DFT results

* α-cristobalite SiO2(101) surface with 4.9 single silanol groups per nm², band of the O-H stretch of OH bonded to Hf (the lower in wavenumber of 2 such; one mode per cell) at the reacting site after the step Hf-O-H* + SiH(NMe2)3 → Hf-O-SiH(NMe2)2* + HNMe2 (earlier: HfCl4 binds at O-H and loses Cl as HCl, then H2O replaces the grafted group's Cl with OH, releasing HCl (three times)), 1.6 nm² surface cell: r²SCAN+rVV10 (remark: the product may have lower forms) d_avg of the bonds involved in the stretching mode 0.962 Å, Cartesian spring constant between the bonded atoms along the internuclear axis 49.8 eV/Å²